When NaRuO2F2 in P-421m is calculated with r²SCAN, the bulk modulus B0 is 91 GPa.
We ran r2SCAN+rVV10 on K3Mg3Co5Te4O24 in P312 (no spin) and found that its bulk modulus B0 is 58 GPa.